[LAK on r2SCAN+rVV10 geometries] N-doped 2H-MoS2 (P63/mmc) with 2.08% of S sites substituted (7.7×10²⁰ cm⁻³), periodically doped bulk layered solid, neutral dopants, cell held at the pristine r2SCAN+rVV10 size and shape, no spin-orbit interaction (remark: not checked against measurements): energy of the K conduction-band valley above the conduction-band minimum (undoped host) = 0.040 eV, change upon doping in the energy offset of the K conduction valley from the CBM = -0.087 eV
[LAK on r2SCAN+rVV10 geometries] 2H-MoTe2 (P63/mmc) with Br on 2.08% of the Te sites (5.4×10²⁰ cm⁻³), bulk layered crystal, periodic array of neutral dopants, at the undoped r2SCAN+rVV10 lattice, site symmetry m, no spin-orbit coupling (remark: not checked against measurements; another form is close in energy, and other methods may prefer it): energy of the K conduction-band valley above the conduction-band minimum (undoped host) = 0.172 eV, change upon doping in the energy offset of the K conduction valley from the CBM = -0.010 eV, depth of the K hole valley below the top of the valence band in the undoped host = 0.025 eV, change on doping in the depth of the valence valley at K below the valence band edge = -0.013 eV